Simulation summary

- Ga₂S₂Te (space group #109), under biaxial strain of -2% in the (110) plane: DFT-HSE06 computed band gap E_g 3.01 eV
- MnPt₂Ni₄ intermetallic (space group #12): DFT-r2SCAN net magnetization 1.10 μB per atom
- potassium chromium oxide K₃CrO₄ (space group #121): DFT-HSE06 computed band gap E_g 2.31 eV
- zinc thallium iron oxide Zn₃TlFeO₆ (space group #160): DFT-PBEsol density ρ 6.976 g/cm³, nearest-neighbor distance averaged over all atoms 1.955 Å, lattice constant a 3.314 Å, cell length c 41.48 Å, average distance from the Tl site to its 6 nearest neighbors 2.262 Å
- La4Sc2O (space group I4/mmm): mBEEF electronic DOS in a window of about ±0.2 eV centered on the Fermi energy 1.357 states/eV per atom
- Sr₄Mg₄SnPb₃ intermetallic (space group #6): DFT-PBEsol computed band gap E_g 0.00 eV
- C₁₄H₈S₂ (space group #14), external pressure of 8 GPa: GW (G0W0@PBEsol) computed band gap E_g 2.97 eV
- TiCo₃Al₅ intermetallic (space group #44), same cell size and shape as TiPt₃Al₅: WC electronic DOS in a window of about ±0.2 eV centered on the Fermi energy 0.850 states/eV per atom